Simulation summary

At the r²SCAN+rVV10 level, a C atom (bonded to 3 H and C; C-C 1.52 Å; one of 8 alike) of gaseous bis(N,N'-diisopropylacetamidinato)magnesium (Mg(iPr-amd)2) (isolated molecule) shows a bond length d(C-H) of 1.09 Å.
At the scalar-relativistic CCSD(T) level, an isolated pair of neutral He and Sr atoms (lowest electronic state found, spin-unrestricted) (remark: unlike r2SCAN's) shows a number of excess majority-spin electrons at a distance of 0.5 Å of 0.00.
According to r²SCAN+rVV10, the reaction Hf(NMe2)4 → C8H23HfN4* + H* (by C-H scission; Hf(NMe2)4 = tetrakis(dimethylamido)hafnium) at a full inhibitor layer of butyl(dimethylamino)dimethylsilane (bound by SiMe2(nBu)(NMe2) → SiC8H20N* + ½ H2; 1.3 per nm²), less one molecule per cell, on bare Cu(111) (1.48 nm² cell) has a Bader atomic charge of the Cu atom taking part in the reaction, at the transition state of 0.05 e, a Bader atomic charge of the C atom taking part in the reaction, at the transition state of 0.59 e and a Bader atomic charge of the H atom taking part in the reaction, at the transition state of -0.26 e.
According to r²SCAN on HSE06 geometries, H at an interstitial site next to H at an interstitial site in ferroelectric orthorhombic HfO2 (charge +1, spin 1/2, about C1 symmetry, nucleus: O with 1 H at 1.04 Å and 3 Hf at 2.11 to 2.32 Å, 1.04 Å from the atom with the most spin) (remark: this charge is never the stable one; the electron may be partly the host's own) has an e²qQ/h for ¹⁷O of -5.57 MHz and a net spin within the atom's Voronoi cell of 0.099 electrons.
According to ωB97M-V//ωB97X-D3(BJ), gas-phase elimination of an atomic hydrogen anion from HfH2⁻ to leave HfH (remark: not checked against measurements) has a dissociation energy D_0 of 2.66 eV.
At the r²SCAN molecular dynamics level, one impact of a neutral 25 eV Ar atom on SiO2 (amorphous, 1.4 free OH/nm²) (incident along the normal, on a line that passes 0.34 Å from O 0.6 Å below the top and 1.46 Å from Si 1.2 Å below the top, slab at 0 K) (remark: the total energy wasn't well conserved; one trajectory, not a mean; a learned potential made the glass) shows a kinetic energy of the remaining atoms at the end of the simulation (390 fs) of 5.95 eV, a ΔPE at the last time step (390 fs) of 7.28 eV and a dissipated energy E_diss from damping that mimics the surrounding solid (end of run, 390 fs) of 11.91 eV.
According to DD-RSH-CAM, Ru replacing La in A-type La2O3 (remark: less sure for a partly filled d or f shell; r2SCAN misplaces the host's 4f levels; the host's gap may be too wide) has a trap level E_t − E_v (-2/-3) of 5.13 eV and a trap depth E_c − E_t (-2/-3) of 1.16 eV.
At the r2SCAN meta-GGA level, a Zn atom (bonded to 4 O at 1.92 to 2.04 Å) in low-density a-InGaZnO4 model with ρ = 4.75 g·cm⁻³ (defect-free, quenched sample 4) (remark: such values missed their lab check; a learned potential made the glass) shows a QCC C_Q for Zn-67 of 28.2 MHz and an asymmetry η_Q of the quadrupole coupling tensor of 0.47.
According to r2SCAN meta-GGA, Pca21-phase Hf0.5Zr0.5O2 with silicon on 6.25% of its cation sites and charge-uncompensated vacancies on 3.12% of its O sites (stress-free, one quasi-random Hf15Zr15Si2O62 cell, uniform polarization reversal through the tetragonal structure) (remark: the same calculation in r2SCAN+rVV10 missed its lab check; the polar phase is strongly distorted; real films switch at far lower fields) has a homogeneous-switching coercive field from the path's steepest slope, forward of 12.8 MV/cm and an intrinsic coercive field from the maximum slope of the switching path, backward of 5.1 MV/cm.
At the PBE0-D3(BJ)//ωB97X-D3(BJ) level, the gas-phase dissociation Mg(EtCp) → Mg + EtCp (remark: not checked against measurements) shows a bond dissociation energy at 0 K of 1.88 eV.
According to HSE06 (relaxed in HSE06), N on O's site in amorphous In2O3 (at an O site originally bonded to In at 2.10 Å, In at 2.18 Å, In at 2.21 Å, In at 2.22 Å) (remark: a learned potential made the glass; not checked against measurements, and a related check on crystals missed; one site in one model) has a trap depth E_c − E_t (+1/0) of -0.15 eV, a trap depth E_c − E_t (0/-1) of 0.41 eV, a trap level E_t − E_v (+1/-1) of 1.88 eV, a trap level E_t − E_v (+1/0) of 2.16 eV and a trap level E_t − E_v (0/-1) of 1.60 eV.
According to rev-vdW-DF2, the reaction Ni(CH3CH(CH3)NCHCHNC(CH3)CH3)(iPr-dad)* → Ni(iPr-dad)* + CH3CH(CH3)NCHCHNC(CH3)CH3* on Al/Ni-terminated NiAl(110) (iPr-dad: 1,4-diisopropyl-1,4-diazabutadiene) (remark: the barrier may be far too high, as the path may not begin at the reactant's lowest pose) has a d(Ni–N) at the transition state for the bond being cleaved of 2.63 Å, a magnitude of the imaginary frequency at the transition state in the rigid-slab approximation of 87 cm-1, a Q_ads^TS (Bader, net) of -2.36 e and a zero-point energy correction to the forward activation energy of -0.02 eV.
According to HSE06 (partly with r²SCAN force constants) + T-matrix, F replacing O in α-Al2O3 (charge -1, F relaxed off the site, like an interstitial beside a vacancy) (remark: not checked against measurements; the defect's scattering is probably a little low; a weak resonance can come from the cell's size) has a resonant frequency of phonon–defect scattering of 2.9 THz.
According to HSE06 on r²SCAN+rVV10 geometries, layer-doped t-ZrO2 (P42/nmc, La cation fraction 12.5%, adjacent cation planes parallel to the polar phase's ac plane filled in succession, charge compensated by vacancies on 3.12% of the O sublattice) (stress-free, Zr28La4O62 cell) (remark: the same calculation in r2SCAN+rVV10 missed its lab check; the tetragonal cell is distorted, and is tetragonal only on average) has an E − E_Pca2_1 of -30.8 meV per formula unit.
At the r²SCAN-D4/SMD//B3LYP-D4 with 12 explicit outer waters level, the ionization of the monoanion [BF3(OH)]⁻ to the dianion [BOF3]²⁻ and H⁺ in aqueous media (remark: the same calculation in ωB97M-V/SMD missed its lab check; the method's mean absolute error on like measurements is 2.6 log units) shows a dissociation constant (pKa, 25 °C) of 12.8.
At the r²SCAN+rVV10 level, SiHMe3 adsorbed on Ge(100)-(2×1), with one H on each dimer atom (coverage 0.78 per nm², intact) shows a surface distortion energy of 0.00 eV, an adsorbate preparation energy of 0.00 eV, an interaction energy between the distorted adsorbate and distorted surface of -0.30 eV and a nonlocal dispersion component of E_ads of -0.24 eV.
According to r²SCAN molecular dynamics, one impact of a neutral 35 eV Ar atom on bare (100) face of Si with tilted dimers in p(2×2) periodicity (incident along the normal, on a line that passes 1.79 Å from Si at the top and 0.84 Å from Si 1.4 Å below the top, slab at 0 K) (remark: not checked against measurements; one trajectory, not a mean) has a number of the slab's bonds left broken (between the atoms that remain, after relaxing) of 7 and a number of new bonds in the slab (between the atoms that remain, after relaxing) of 12.
At the r2SCAN meta-GGA level, Al replacing Zr next to F replacing O in monoclinic ZrO2 (P2_1/c) (charge 0, on the O site with 3 Zr at 2.05 to 2.16 Å) (remark: such values missed their lab check) shows an O 1s binding energy shift relative to defect-free bulk in the initial-state approximation (single atom 5.3 Å from the defect centre) of -0.16 eV.
At the RPBE//rev-vdW-DF2 level, CH2C(O)CHC(CH)O on the (10-11) surface of ruthenium (remark: the same calculation in rev-vdW-DF2 missed its lab check) shows an E_form (ref. CH4(g), H2O(g), H2(g)) of 6.87 eV.
At the r²SCAN-D4//ωB97X-D3(BJ) level, the gas-phase dissociative ionization e⁻ + TaCl3(OiPr) → TaCl2(OiPr) + Cl⁺ + 2 e⁻ (remark: not checked against measurements) shows a reaction threshold energy from thermochemistry at 0 K of 17.46 eV.
At the r2SCAN meta-GGA level, the V_Al–N complex in PtAl2 (Fm-3m) (N next to 4 Al, one Pt atom moved from its own site to a site of Al) shows a Bader charge on N of -2.36 e and a Bader atomic volume of nitrogen of 17.6 Å³.
According to DD-RSH-CAM, W at an interstitial site in zinc-blende BP (remark: a lower state may be missing; spin-orbit coupling matters here, and is left out; less sure for a partly filled d or f shell; this method missed its lab check) has a trap level E_t − E_v (+1/0) of 0.76 eV and a trap depth E_c − E_t (+1/0) of 1.20 eV.
At the vdW-DF2 level, SiH2Cl2/c-TaN(100), clean surface, distorted (coverage 0.65 per nm², reacted: split into SiH2Cl (on Ta) and Cl (on Ta), 1 Si-Cl bond opened) (remark: the same calculation in r2SCAN+rVV10 missed its lab check; the thin slab distorts; the surface is metastable, as it has a lower form; other products may be lower) shows an energy change on reactive adsorption of the gas-phase molecule (negative if exothermic) of -2.60 eV.
At the B2GP-PLYP-D3(BJ)//ωB97X-D3(BJ) level, the gas-phase dissociative electron attachment e⁻ + iPrOH → CH3CH(CH2)OH + H⁻ (parent molecule: isopropanol) (remark: not checked against measurements) shows a reaction threshold energy from thermochemistry at 0 K of 3.74 eV.
At the LAK level, interstitial H in a stack of amorphous HfO2 and amorphous SiO2 between TiN(001) electrodes with 1.7 more O per nm² (2.3 Å from the electrode's outer plane at interface 2 (with the amorphous SiO2), 8.6×10¹³ per cm²) (remark: one site in one model; not checked against measurements) shows a formation energy with the electron reservoir at the electrode Fermi level and H2 molecules as the atomic reservoir of 0.20 eV.
At the rev-vdW-DF2 level, SiFI3* dissociation to SiI3* + F* over the Ru/Si-terminated CsCl-type RuSi(110) slab (remark: not checked against measurements) shows an energy change of the surface reaction, each species adsorbed on its own of -0.96 eV.
According to ωB97M-V/SMD//B3LYP-D4, the intermediate in the aqueous cleavage of the Si-H bond of Si(OSiH3)(SiH3)(OH)-H (a cluster model of silicon with oxygen) by F⁻ (3 further explicit waters, etchant at 1 mol/L, associative path; at this point: adduct) has a Si-H WBO (bond to leaving group) of 0.83, an IAO atomic charge at the Si centre of 1.28 e, a leaving-hydrogen IAO charge of -0.23 e and a Wiberg bond order of the new Si–F bond of 0.44.
At the r²SCAN+rVV10 level, the reaction H2O(g) → OH* + H* (dissociative adsorption; OH goes to the Si atom and H to the C atom) at an atom of a step's edge and the lower terrace's nearest (bare C and bare Si) on otherwise hydrogen-terminated 4H-SiC(0001) surface with steps one bilayer high (2.62 nm² cell) shows a formed O-Si bond length in the final state (FS) of 1.66 Å and a formed H-C bond length in the final state (FS) of 1.10 Å.
According to rev-vdW-DF2 on r²SCAN+rVV10 geometries, one Na atom on free-standing monolayer 1H-MoS2 with a vacancy of one Mo and three of its S neighbours (cut from the upper face) (remark: not checked against measurements) has a penetration barrier from above, relative to the landing site of 1.68 eV and a crossing barrier from the lower face to the upper face, with the landed adatom as initial state of 1.69 eV.
According to DFT (PBEsol), the adatom in the W/bcc-W(110) system (ideal cut) (remark: the same calculation in r2SCAN missed its lab check) has a migration energy along [001] of 0.97 eV, a diffusion activation energy (formation + migration) along [001] of 2.36 eV, an activation energy for migration across [001] of 0.97 eV and an E_f + E_m for diffusion perpendicular to [001] of 2.36 eV.
At the r2SCAN meta-GGA level, the fcc Rh Σ5(001) twist GB with O solute (substituting for Rh, 2.77 solute atoms per nm²) (remark: the solute changed the boundary's structure) shows a closest O-Rh approach of 1.98 Å, a Q_Bader of solute O of -0.86 e and an additional expansion perpendicular to the boundary plane vs. the clean boundary of -0.06 Å.
According to HSE06 on r²SCAN geometries, an O atom (bonded to 1 In and 3 Zn at 2.01 to 2.30 Å) in amorphous indium zinc oxide with an atomic In:Zn ratio of 1:1 (defect-free, quenched sample 2) (remark: such values missed their lab check; a learned potential made the glass) has a C_Q (e²qQ/h) of ¹⁷O of 3.24 MHz.